Zn$_{3}$Mg$_{4}$O$_{7}$ (R3m) (under biaxial strain of -1.5% in the (11$\bar{2}$0) plane) was studied in PBEsol, where its calculated lowest direct bandgap equals 2.382 eV.